First-principles data

4H-SiC in P63mc, Ti on Si's site next to interstitial C, 4H polytype, charge 0, Cs symmetry, local vibrational mode: the 2nd highest of 3, an asymmetric Si-C-Ti stretch | r2SCAN (remark: may lie within the host's longitudinal optical band) | change in harmonic wavenumber when the defect's carbon-12 atom is replaced by carbon-13 -17.6 1/cm
monoclinic HfO2 in P21/c, Si on Hf's site next to interstitial O, charge -2, at a 3-fold site of O, C1 symmetry, local vibrational mode: the highest of 3, mainly a stretch of O-Si | r2SCAN (remark: its lab check passed, but had no case like this) | harmonic vibrational frequency shift on substituting ³⁰Si for the defect's ²⁸Si -4.7 1/cm | change in harmonic vibrational frequency on ¹⁸O labelling of one ¹⁶O lying 1.64 Å from the Si of the defect -33.6 1/cm